crystal	case	method	remark	result
Mg in place of Ga or In at the interface of In0.25Ga0.75N on GaN(0001)	2.85×10¹⁴ per cm²	HSE06	-	energy relative to the main interface site (in place of Ga, in the interior of GaN) 0.08 eV; energy relative to the main interface site (in place of Ga, in the first atomic layer of GaN) -0.01 eV; energy relative to the main interface site (in place of In, in the second atomic layer of In0.25Ga0.75N) 0.00 eV; energy relative to the main interface site (in place of In, in the interior of In0.25Ga0.75N) 0.01 eV
In₀.₅Al₀.₅P/In₀.₅Ga₀.₅P(001) heterojunction with an interfacial Cl interstitial	1.55×10¹⁴/cm²	r2SCAN	-	energy relative to the main interface site (as an interstitial, in the interior of In0.5Ga0.5P) 0.16 eV; energy relative to the main interface site (as an interstitial, in the interface) 0.00 eV; energy relative to the main interface site (as an interstitial, in the interior of In0.5Al0.5P) 0.05 eV
B_Si at the WSi₂(110)/Si(111) interface	1.95×10¹⁴/cm²	r2SCAN	the contact is strongly strained; a lone dopant may differ; an idealized interface; this method failed its lab check	energy relative to the main interface site (in place of Si, in the interior of Si) 1.39 eV; energy relative to the main interface site (in place of Si, in the sixth atomic layer of Si) 1.24 eV; energy relative to the main interface site (in place of Si, in the third atomic layer of Si) 0.93 eV; energy relative to the main interface site (in place of Si, in the second atomic layer of Si) 0.54 eV; energy relative to the main interface site (in place of Si, in the first atomic layer of WSi2) 0.00 eV; energy relative to the main interface site (in place of Si, in the interface) 0.24 eV
In in place of Ga at the interface of Pd(001) on GaN(0001)	1.42×10¹⁴ per cm²	r2SCAN	an idealized interface; this method failed its lab check on Si and Ge	energy relative to the main interface site (in place of Ga, in the interior of GaN) 0.98 eV; energy relative to the main interface site (in place of Ga, in the fifth atomic layer of GaN) 0.96 eV; energy relative to the main interface site (in place of Ga, in the third atomic layer of GaN) 0.78 eV; energy relative to the main interface site (in place of Ga, in the first atomic layer of GaN) 0.00 eV
In_Si at the Sc₃Si₅(11-20)/Si(001) interface	1.12×10¹⁴/cm²	HSE06	an idealized interface; the same calculation in r2SCAN failed its lab check	energy relative to the main interface site (in place of Si, in the interior of Si) 1.14 eV; energy relative to the main interface site (in place of Si, in the third atomic layer of Si) 0.39 eV; energy relative to the main interface site (in place of Si, in the second atomic layer of Si) 0.08 eV; energy relative to the main interface site (in place of Si, in the first atomic layer of Si) 0.00 eV; energy relative to the main interface site (as an interstitial, in the interface) -0.04 eV; energy relative to the main interface site (in place of Si, in the interior of Sc3Si5) -0.11 eV
Ga substituting for Ge or Si at the Si₀.₇₅Ge₀.₂₅/Si(110) heterointerface	1.19×10¹⁴/cm²	HSE06	the alloy is an ordered stand-in	energy relative to the main interface site (in place of Si, in the interior of Si) 0.15 eV; energy relative to the main interface site (in place of Si, in the first atomic layer of Si0.75Ge0.25) 0.02 eV; energy relative to the main interface site (in place of Si, in the second atomic layer of Si0.75Ge0.25) 0.00 eV; energy relative to the main interface site (in place of Si, in the interior of Si0.75Ge0.25) -0.01 eV
Sb segregated at the SiO₂/Si(111) interface on the Si site, graded interface model	1.95×10¹⁴/cm²	HSE06	a nearly equal site gives another shift; energies inside the oxide are probably several eV too high; an idealized interface; this method failed its lab check	energy relative to the main interface site (in place of Si, in the interior of Si) -0.11 eV; energy relative to the main interface site (in place of Si, in the third atomic layer of Si) 0.00 eV; energy relative to the main interface site (in place of Si, in the interior of SiO2) 5.07 eV
Se in place of Ge or Si at the interface of Ge on Si(110)	1.59×10¹⁴ per cm²	HSE06	-	energy relative to the main interface site (in place of Si, in the interior of Si) 0.16 eV; energy relative to the main interface site (in place of Ge, in the first atomic layer of Ge) 0.06 eV; energy relative to the main interface site (in place of Ge, in the second atomic layer of Ge) 0.00 eV; energy relative to the main interface site (in place of Ge, in the interior of Ge) -0.04 eV
Ge(001)/NiGe(001) heterointerface with Ga atoms occupying Ge sites	1.03×10¹⁴/cm²	r2SCAN	the contact is strongly strained; an idealized interface; this method failed its lab check	energy relative to the main interface site (in place of Ge, in the interior of Ge) 0.55 eV; energy relative to the main interface site (in place of Ge, in the seventh atomic layer of Ge) 0.51 eV; energy relative to the main interface site (in place of Ge, in the third atomic layer of Ge) 0.30 eV; energy relative to the main interface site (in place of Ge, in the first atomic layer of Ge) 0.24 eV; energy relative to the main interface site (in place of Ge, in the second atomic layer of NiGe) 0.00 eV; energy relative to the main interface site (in place of Ge, in the third atomic layer of NiGe) 0.11 eV
As substituting for Si at the TiC(111)/4H-SiC(0001) interface	3.05×10¹⁴/cm²	r2SCAN	a lone dopant may differ; an idealized interface; this method failed its lab check on Si and Ge	energy relative to the main interface site (in place of Si, in the interior of 4H-SiC) 2.11 eV; energy relative to the main interface site (in place of Si, in the fifth atomic layer of 4H-SiC) 1.79 eV; energy relative to the main interface site (in place of Si, in the third atomic layer of 4H-SiC) 1.36 eV; energy relative to the main interface site (in place of Si, in the first atomic layer of 4H-SiC) 0.00 eV
As_Si at the NiSi(100)/Si(111) interface	1.3×10¹⁴/cm²	HSE06	a nearly equal site gives another shift; the contact is strongly strained; an idealized interface; the same calculation in r2SCAN failed its lab check	energy relative to the main interface site (in place of Si, in the interior of Si) 0.64 eV; energy relative to the main interface site (in place of Si, in the third atomic layer of Si) 0.13 eV; energy relative to the main interface site (in place of Si, in the first atomic layer of Si) -0.01 eV; energy relative to the main interface site (in place of Si, in the interior of NiSi) 0.63 eV
Ge in place of Ga at the interface of ErAs(001) on GaAs(001), ending in As	1.56×10¹⁴ per cm²	r2SCAN	a lone dopant may differ; an idealized interface; this method failed its lab check on Si and Ge	energy relative to the main interface site (in place of Ga, in the interior of GaAs) 1.00 eV; energy relative to the main interface site (in place of Ga, in the sixth atomic layer of GaAs) 0.64 eV; energy relative to the main interface site (in place of Ga, in the fourth atomic layer of GaAs) 0.24 eV; energy relative to the main interface site (in place of Ga, in the second atomic layer of GaAs) 0.00 eV
Si(111)/NiSi₂(111) heterointerface of type B with N atoms occupying Si sites	1.95×10¹⁴/cm²	r2SCAN	another sort of site lies lower; an idealized interface; this method failed its lab check	energy relative to the main interface site (as an interstitial, in the interior of Si) -0.12 eV; energy relative to the main interface site (in place of Si, in the interior of Si) 0.16 eV; energy relative to the main interface site (in place of Si, in the sixth atomic layer of Si) 0.17 eV; energy relative to the main interface site (in place of Si, in the third atomic layer of Si) 0.22 eV; energy relative to the main interface site (as an interstitial, in the interface) -0.54 eV; energy relative to the main interface site (in place of Si, in the second atomic layer of Si) 0.00 eV
Si(001)/PtSi(001) heterointerface with Se atoms occupying Si sites	0.84×10¹⁴/cm²	HSE06	an idealized interface; the same calculation in r2SCAN failed its lab check	energy relative to the main interface site (in place of Si, in the interior of Si) 2.04 eV; energy relative to the main interface site (in place of Si, in the third atomic layer of Si) 0.44 eV; energy relative to the main interface site (in place of Si, in the second atomic layer of Si) -0.03 eV; energy relative to the main interface site (in place of Si, in the first atomic layer of Si) 0.00 eV; energy relative to the main interface site (as an interstitial, in the interface) -0.12 eV; energy relative to the main interface site (in place of Si, in the interior of PtSi) 2.72 eV
S substituting for As at the In₀.₅Al₀.₅As/In₀.₅Ga₀.₅As(001) heterointerface	1.44×10¹⁴/cm²	r2SCAN	-	energy relative to the main interface site (in place of As, in the interior of In0.5Ga0.5As) -0.02 eV; energy relative to the main interface site (in place of As, in the seventh atomic layer of In0.5Ga0.5As) -0.01 eV; energy relative to the main interface site (in place of As, in the third atomic layer of In0.5Ga0.5As) 0.04 eV; energy relative to the main interface site (in place of As, in the first atomic layer of In0.5Ga0.5As) 0.00 eV; energy relative to the main interface site (in place of As, in the second atomic layer of In0.5Al0.5As) 0.01 eV; energy relative to the main interface site (in place of As, in the interior of In0.5Al0.5As) 0.06 eV
GeO₂/Ge(111) heterojunction with As replacing an interfacial Ge atom	1.79×10¹⁴/cm²	r2SCAN	a nearly equal site gives another shift; energies inside the oxide are probably several eV too high; an idealized interface; this method failed its lab check	energy relative to the main interface site (in place of O, in the interior of GeO2) 0.45 eV; energy relative to the main interface site (in place of Ge, in the interior of GeO2) 2.16 eV